Computed values

## ZrCo2Si2 [I4/mmm]
PBEsol + Boltzmann transport results
remark: the same calculation in r2SCAN missed its lab check
a-axis phonon-limited resistivity at 295 K: 17.3 μΩ-cm
electron-phonon resistivity at 295 K along [001]: 7.27 μΩ-cm
average electrical resistivity over crystal directions at 295 K, phonon scattering only: 11.9 μΩ-cm